## Hf2TiRh5 in Pbam, no. 55
r2SCAN meta-GGA results
Ti–Rh nearest-neighbor distance: 2.56 Å
Hf–Rh nearest-neighbor distance: 2.69 Å